SnSiO4 [Cmmm], neutral O vacancy (3-fold site), under +0.8% of biaxial strain in the (001) plane ({001} on the underlying tetragonal axes), 24-atom cell, from the pure elements | MACE-MPA-0+D3(BJ) (machine-learned potential) | defect formation energy 4.6 eV
Bi$_3$SbTe$_6$, neutral vacant Te site (site 5 of 6) in a sheet, 20 atoms per supercell, pure elements as reference | PET-OMat-S (machine-learned potential) | defect formation energy 1.4 eV
Nb$_2$WMoSe$_8$ [Pmm2], neutral vacant Nb site (site 2 of 2), 24 atoms per supercell, pure elements as reference | r2SCAN+rVV10 | defect formation energy 4.5 eV
Mg$_2$AgCuSb$_2$ [R3m], neutral Sb on the Ag site, 24 atoms per supercell, pure elements as reference | PBE+D3 (remark: doubtful: it includes the strain energy of another functional's geometry) | defect formation energy 2.1 eV